[PET-MAD (a learned potential)] O adsorbed on monolayer V on Cu/Ni(111) under +7% strain: Ead of O at 1/4 ML coverage = -6.45 eV, adsorption energy of oxygen on increasing the coverage from 1/4 to 1/2 ML = -5.80 eV, energy of adsorption of additional oxygen from 1/2 up to 1 monolayer coverage = -4.58 eV, out-of-plane O vibration frequency at 1/4 monolayer = 525 1/cm
[MP2 (Psi4)] reaction in which BCl inserts into the bond between H3C and SiH3: insertion barrier ΔE‡ = 87.23 kJ/mol, energy of reaction = -259.09 kJ/mol, S–T gap of the attacking species = 217.95 kJ/mol
[PET-MAD (a learned potential)] Σ5(310) GB of W (2-fold cell) interstitially co-doped with B at position 1 and C at position 3: segregation energy per defect = -2.70 eV, γGB = -0.575 J/m², excess volume ΔV/A = 0.597 Å
[PET-MAD (a learned potential)] oxygen on a monolayer of Rh on Os(0001): Ead of O at 1/4 ML coverage = -2.76 eV, adsorption energy of oxygen on increasing the coverage from 1/4 to 1/2 ML = -2.28 eV, energy of adsorption of additional oxygen from 1/2 up to 1 monolayer coverage = -1.27 eV, out-of-plane O vibration frequency at 1/4 monolayer = 462 1/cm
[PET-MAD (a learned potential)] Σ3(112) GB in Mo with O segregated to the large-volume substitutional site in a 2-fold supercell: segregation energy per defect = -0.364 eV, excess volume ΔV/A = 0.575 Å
[r2SCAN] aluminum dopant replacing silicon at site 2 of plane 1, next to 1 Ti, 2 Ge and 2 Si atoms, at the interface between Si0.5Ge0.5 and amorphous Ti0.33(Si,Ge)0.67 (sample 2): dopant-induced volume change = 3.32 Å3, residual energy E_res after removing the dopant = -6e-05 eV, magnitude of the residual volume change after removing the dopant = 0.060 Å3
[PET-MAD (a learned potential, unrelaxed)] P for Si in plane 1 (site 1, with 2 Pt and 2 Si as neighbours) at a contact of amorphous Pt0.50Si0.50 on Si, sample 3: bulk-to-site segregation energy = -0.447 eV
[CCSD(T) at the basis limit] gas-phase H3Si–OH: Si–O bond dissociation energy = 5.320 eV, ΔE_rxn with atomic F = -1.211 eV, reaction energy with a CF radical = -2.237 eV
[a tunnelling model on r²SCAN (VASP, relaxed)] a-Ni0.50Si0.50/Si interface model 1 with B_Si in plane 4 (site 1, 4 Si in the first shell): log10 of the specific contact resistivity in Ω·cm² = -9.41
[PET-MAD (a learned potential)] O2 on K(110), bare: E_act (O2 diss.) = 0.00 eV, reaction energy for dissociative O2 adsorption = -7.57 eV
[r2SCAN] Σ11(113) grain boundary in iridium with chlorine replacing the host atom at the small-volume site: segregation energy per defect = -1.93 eV, γGB = -1.92 J/m², excess volume ΔV/A = 1.50 Å, resistance-area product = 0.816 fΩ m²
[r²SCAN (VASP, relaxed)] a-Ni0.50Si0.50/Si interface model 1 with Al_Si in plane 3 (site 1, 4 Si in the first shell): bulk-to-site segregation energy = -0.751 eV, change in electron Schottky barrier height = 0.333 eV, dopant-induced volume change = -2.56 Å3
[r²SCAN (CP2K, on a learned potential's structure, spin orbit: False)] Ge hopping along Si²⁺-O-Si⁴⁺ at a rough Si(001)/SiO2 interface (across 15: Si-O-Si 142°): energy difference for the hop (final minus initial) = 0.446 eV, Em = 1.71 eV
[r²SCAN (VASP, on a learned potential's structure, coarse mesh)] a (21-30) grain boundary in Ru: γGB = 1.88 J/m²
[PET-MAD (a learned potential)] O adsorbed on monolayer Pd on Ni/Co(0001) under +1.5% strain: Ead of O at 1/4 ML coverage = -2.30 eV, adsorption energy of oxygen on increasing the coverage from 1/4 to 1/2 ML = -0.524 eV, energy of adsorption of additional oxygen from 1/2 up to 1 monolayer coverage = 2.33 eV, out-of-plane O vibration frequency at 1/4 monolayer = 347 1/cm
[r²SCAN (VASP, free layers: 2, k points: 12, layers: 4)] O on V(110) under -4.95% strain: Ead of O at 1/4 ML coverage = -5.16 eV, adsorption energy of oxygen on increasing the coverage from 1/4 to 1/2 ML = -4.24 eV, energy of adsorption of additional oxygen from 1/2 up to 1 monolayer coverage = -3.07 eV
[r²SCAN (VASP, relaxed, test path: True)] O hopping along Si⁴⁺-NH(for O)-Si⁴⁺ in amorphous SiO2, model G (across 21: Si-O-Si 130°): ΔEf referenced to the same atom in the Si crystal = 2.63 eV, Em = 1.28 eV
[PET-MAD (a learned potential)] Ru (10-11) grain boundary with substitutional S at the tight site in a 2-fold supercell: segregation energy per defect = -0.556 eV, γGB = 0.0608 J/m², excess volume ΔV/A = 0.490 Å
[BEEF-vdW (VASP, free layers: 2, k points: 12, layers: 4)] O-covered Al–Ag–Al(111) surface under a strain of -0.5%: Ead of O at 1/4 ML coverage = -4.22 eV, adsorption energy of oxygen on increasing the coverage from 1/4 to 1/2 ML = -4.63 eV, energy of adsorption of additional oxygen from 1/2 up to 1 monolayer coverage = -5.04 eV, ΔΦ at 1/4 ML = 0.05 eV, out-of-plane O vibration frequency at 1/4 monolayer = 379 1/cm
[PET-MAD (a learned potential)] H hopping along Si⁰-Si³⁺-O at a Si(110)/SiO2 interface, model H (entry 52: Si-Si 2.31 Å, Si-O-Si 146°) at +1.0% strain with charge +1: ΔEf referenced to the atom in the Si crystal and the host at the same charge q = -0.464 eV, energy difference for the hop (final minus initial) = 0.369 eV
[PET-MAD (a learned potential)] Rh Σ3(111) GB with interstitial S at site 1: segregation energy per defect = -0.248 eV, γGB = -0.587 J/m², excess volume ΔV/A = 1.59 Å
[r²SCAN (VASP, relaxed)] a-Ti0.33Si0.67/Si interface model 2 with Al_Si in plane 3 (site 1, 4 Si in the first shell): bulk-to-site segregation energy = -0.346 eV, change in electron Schottky barrier height = 0.457 eV, dopant-induced volume change = -1.05 Å3
[PET-MAD (a learned potential, repeats: 2x2x1)] C hop in a-SiO2 structure C (Si⁴⁺–O–Si⁴⁺ path across site 42, θ(Si–O–Si) = 155°): ΔEf referenced to the same atom in the Si crystal = 3.47 eV, Em = 1.18 eV
[PET-MAD (a learned potential)] O-to-O hopping of platinum across Si⁴⁺ in glassy SiO2 (model A, around site 1, ∠SiOSi = 119° and 138°): energy difference for the hop (final minus initial) = 0.332 eV, Em = 1.53 eV
[r²SCAN (VASP)] oxygen on Pt(111) at +2% strain, after 10 L of O2 at 450 K: chemisorption energy of the last oxygen atoms added = -1.44 eV, average adsorption energy per O atom = -1.40 eV
[PET-MAD (a learned potential)] Sb hopping along Si²⁺-Si²⁺-O at a Si(110)/SiO2 interface, model A (entry 42: Si-Si 2.34 Å, Si-O-Si 145°) at -1.2% strain: energy difference for the hop (final minus initial) = -0.668 eV, Em = 0.0555 eV
[HSE06] single As hop via Si⁰-Si²⁺-O (Si(110)/SiO2 interface, model A, entry #40, r(Si-Si) = 2.33 Å, θ(Si-O-Si) = 145°, ε = +1.6%, q = +1): energy difference for the hop (final minus initial) = 1.23 eV, Em = 2.24 eV
[PET-MAD (a learned potential, unrelaxed)] Sn dopant occupying Si site 1 in layer 2 of an amorphous Ti0.50(Si,Ge)0.50 contact to Si0.5Ge0.5 (1 Ge and 3 Si nearest neighbors, sample 13): bulk-to-site segregation energy = 0.0633 eV
[kinetic Monte Carlo on PET-MAD (a learned potential)] O/Re(0001) (30 L O2 at 400 K): θO = 0.87 ML
[a tunnelling model on r²SCAN (VASP, relaxed, spin orbit: False)] antimony impurity in a cavity of the amorphous Ti0.50Si0.50 overlayer at its contact with the silicon substrate (site 1, neighbouring 2 Ti and 8 Si, sample 4): log10 of the specific contact resistivity in Ω·cm² = -9.37
[PET-MAD (a learned potential)] Σ7(123) grain boundary in Rh with H at interstitial site 1, S at interstitial site 3, substitutional H at the loose site and substitutional P at the tight site: segregation energy per defect = -0.925 eV, γGB = -0.912 J/m², excess volume ΔV/A = 1.38 Å
[r2SCAN] tin replacing silicon at site 4 (surrounded by 2 Ti and 4 Si) in atomic plane 2 of sample 9 of an amorphous Ti0.50Si0.50 contact on silicon: dopant-induced volume change = 7.26 Å3, residual energy E_res after removing the dopant = 0.25 eV, magnitude of the residual volume change after removing the dopant = 3.4 Å3